Compound	Case	Method	Remark	In 1s BE shift (initial state only) vs. mean In BE of the defect-free film [eV]	In 1s binding energy shift without final-state effects, relative to the same atom in the absence of the defect [eV]
amorphous In-Zn oxide (In:Zn = 2:1)	In atom (bonded to 6 O; 2.64 Å from the defect) at interstitial H (charge +1; as a hydroxyl; nearest metals Zn at 2.4 Å, In at 2.6 Å, Zn at 2.8 Å, In at 2.9 Å and In at 2.9 Å)	r2SCAN	not checked against measurements; a learned potential made the glass; without the cell's charged background, about 0.2 eV higher per unit of positive charge; with the core hole its sign may differ	0.01	0.17
amorphous In-Ga-Zn oxide (In:Ga:Zn = 2:1:3)	In atom (with a share of the trapped electrons; neighbours O at 2.13, 2.19, 2.23 and 2.29 Å; nearest metal In at 3.00 Å; 3.57 Å from the defect) at interstitial H (charge -1; as a hydroxyl; nearest metals Zn at 2.3 Å, Zn at 2.4 Å, Ga at 2.7 Å, Zn at 2.9 Å and Ga at 3.0 Å)	r2SCAN	not checked against measurements; a learned potential made the glass; it may ionize in a larger cell; metals trap two of the electrons, and in HSE06 such forms are almost never as stable as charge +1; without the cell's charged background, about 0.2 eV higher per unit of positive charge; with the core hole its sign may differ	0.04	-0.08
amorphous In-Ga-Zn oxide (In:Ga:Zn = 10:1:1)	In atom (bonded to 6 O; 2.67 Å from the defect) at interstitial H (charge -1; as a hydroxyl; nearest metals In at 2.7 Å, In at 2.8 Å, Zn at 2.9 Å, In at 3.2 Å and In at 3.3 Å)	r2SCAN	not checked against measurements; a learned potential made the glass; it may ionize in a larger cell; metals trap two of the electrons, and in HSE06 such forms are almost never as stable as charge +1; without the cell's charged background, about 0.2 eV higher per unit of positive charge; with the core hole its sign may differ	0.13	-0.27
amorphous 4:1:1 indium-gallium-zinc oxide	In atom (bonded to 5 O; 3.96 Å from the defect) at an O vacancy (charge +2; the missing O was bonded to 2 In and 1 Zn; nearest metals Zn at 1.9 Å, In at 1.9 Å, In at 2.3 Å, In at 3.1 Å and In at 3.2 Å)	r2SCAN	not checked against measurements; a learned potential made the glass; without the cell's charged background, about 0.2 eV higher per unit of positive charge; with the core hole its sign may differ	0.14	-0.02
amorphous 2:1:1 indium-gallium-zinc oxide	In atom (bonded to 4 O and 1 H; to 6 O without the defect; 2.07 Å from the defect) at an O vacancy holding two H (charge +2; as one H on metal and a hydroxyl; the missing O was bonded to 1 In, 2 Ga and 1 Zn; nearest metals Ga at 1.7 Å, Zn at 2.0 Å, In at 2.2 Å, Ga at 2.9 Å and In at 3.8 Å)	r2SCAN	not checked against measurements; a learned potential made the glass; without the cell's charged background, about 0.2 eV higher per unit of positive charge; with the core hole its sign may differ	0.60	0.35
indium zinc oxide (amorphous, 5 In per 1 Zn)	In atom (bonded to 6 O; 3.84 Å from the defect) at an O vacancy (charge +2; the missing O was bonded to 2 In and 2 Zn; nearest metals Zn at 2.3 Å, In at 2.4 Å, In at 2.4 Å, Zn at 2.7 Å and In at 3.8 Å)	r2SCAN	not checked against measurements; a learned potential made the glass; without the cell's charged background, about 0.2 eV higher per unit of positive charge; with the core hole its sign may differ	-0.63	0.10
indium zinc oxide (amorphous, 1 In per 3 Zn)	In atom (bonded to 5 O; 3.45 Å from the defect) at an O vacancy (charge +2; the missing O was bonded to 1 In and 2 Zn; nearest metals Zn at 2.2 Å, In at 2.2 Å, Zn at 2.2 Å, Zn at 2.5 Å and Zn at 2.8 Å)	r2SCAN	not checked against measurements; a learned potential made the glass; without the cell's charged background, about 0.2 eV higher per unit of positive charge; with the core hole its sign may differ	0.18	0.04
amorphous 3:2:1 indium-gallium-zinc oxide	In atom (bonded to 5 O; 3.70 Å from the defect) at an O vacancy holding one H (charge -1; as H on metal; the missing O was bonded to 1 In, 1 Ga and 2 Zn; nearest metals Ga at 1.8 Å, Zn at 1.8 Å, In at 2.4 Å, Zn at 2.4 Å and Ga at 2.6 Å)	r2SCAN	not checked against measurements; a learned potential made the glass; it may ionize in a larger cell; metals trap two of the electrons, and in HSE06 such forms are almost never as stable as charge +1; without the cell's charged background, about 0.2 eV higher per unit of positive charge; with the core hole its sign may differ	0.02	0.07
indium gallium oxide (amorphous, 3 In per 1 Ga)	In atom (bonded to 6 O; 3.43 Å from the defect) at interstitial H (charge +1; as a hydroxyl; nearest metals Ga at 2.4 Å, In at 2.6 Å, In at 2.7 Å, In at 2.8 Å and In at 3.1 Å)	r2SCAN	not checked against measurements; a learned potential made the glass; without the cell's charged background, about 0.2 eV higher per unit of positive charge; with the core hole its sign may differ	-0.13	0.16
amorphous In-Ga-Zn oxide (In:Ga:Zn = 5:1:3)	In atom (bonded to 5 O; to 6 O without the defect; 2.39 Å from the defect) at an O vacancy holding one H (charge -1; as H on metal; the missing O was bonded to 2 In and 2 Zn; nearest metals Zn at 1.7 Å, Zn at 2.0 Å, In at 2.3 Å, In at 2.4 Å and Ga at 3.5 Å)	r2SCAN	not checked against measurements; a learned potential made the glass; it may ionize in a larger cell; metals trap two of the electrons, and in HSE06 such forms are almost never as stable as charge +1; without the cell's charged background, about 0.2 eV higher per unit of positive charge; with the core hole its sign may differ	0.45	0.32
amorphous 3:1:1 indium-gallium-zinc oxide	In atom (bonded to 6 O; 3.73 Å from the defect) at an O vacancy holding two H (charge 0; as two H on metals; the missing O was bonded to 1 In and 2 Ga; nearest metals Ga at 2.0 Å, Ga at 2.2 Å, In at 2.7 Å, In at 3.4 Å and In at 3.6 Å)	r2SCAN	not checked against measurements; a learned potential made the glass; with the core hole its sign may differ	-0.22	-0.14
amorphous In-Ga-Zn oxide (In:Ga:Zn = 1:4:1)	In atom (neighbours O at 2.07, 2.16, 2.18, 2.21 and 2.32 Å; H at 1.85 Å; nearest metal Ga at 3.02 Å; 1.85 Å from the defect) at interstitial H (charge -1; as H on metal; nearest metals In at 1.9 Å, Ga at 1.9 Å, Zn at 2.6 Å, Ga at 2.8 Å and Zn at 3.1 Å)	r2SCAN	not checked against measurements; a learned potential made the glass; usually not the lowest form at this charge; includes a lasting rearrangement of the glass; without the cell's charged background, about 0.2 eV higher per unit of positive charge; with the core hole its sign may differ	0.20	-0.10
amorphous 1:2:1 indium-gallium-zinc oxide	In atom (with a share of the trapped electrons; neighbours O at 2.11, 2.22 and 2.59 Å; nearest metal Zn at 2.64 Å; 3.1 Å from the defect) at interstitial H (charge -1; as a hydroxyl; nearest metals In at 2.6 Å, In at 2.6 Å, Ga at 2.7 Å, Ga at 2.8 Å and Ga at 3.0 Å)	r2SCAN	not checked against measurements; a learned potential made the glass; metals trap two of the electrons, and in HSE06 such forms are almost never as stable as charge +1; includes a lasting rearrangement of the glass; without the cell's charged background, about 0.2 eV higher per unit of positive charge; with the core hole its sign may differ	0.76	1.07
amorphous 5:1:6 indium-gallium-zinc oxide	In atom (bonded to 6 O; 2.91 Å from the defect) at interstitial H (charge -1; as a hydroxyl; nearest metals Zn at 2.6 Å, In at 2.7 Å, Ga at 2.8 Å, In at 2.9 Å and In at 2.9 Å)	r2SCAN	not checked against measurements; a learned potential made the glass; it may ionize in a larger cell; metals trap two of the electrons, and in HSE06 such forms are almost never as stable as charge +1; without the cell's charged background, about 0.2 eV higher per unit of positive charge; with the core hole its sign may differ	0.04	0.11
indium zinc oxide (amorphous, 1 In per 5 Zn)	In atom (bonded to 5 O; to 6 O without the defect; 2.42 Å from the defect) at an O vacancy (charge +2; the missing O was bonded to 2 In and 2 Zn; nearest metals Zn at 2.3 Å, Zn at 2.4 Å, In at 2.4 Å, In at 2.7 Å and Zn at 2.9 Å)	r2SCAN	not checked against measurements; a learned potential made the glass; without the cell's charged background, about 0.2 eV higher per unit of positive charge; with the core hole its sign may differ	-0.23	0.19
indium gallium oxide (amorphous, 1 In per 1 Ga)	In atom (with a share of the trapped electrons; neighbours O at 2.09, 2.11, 2.16 and 2.56 Å; nearest metal In at 2.79 Å; 4.7 Å from the defect) at interstitial H (charge -1; as a hydroxyl; nearest metals Ga at 2.6 Å, In at 2.7 Å, In at 2.9 Å, In at 2.9 Å and Ga at 2.9 Å)	r2SCAN	not checked against measurements; a learned potential made the glass; metals trap two of the electrons, and in HSE06 such forms are almost never as stable as charge +1; without the cell's charged background, about 0.2 eV higher per unit of positive charge; with the core hole its sign may differ	0.21	0.23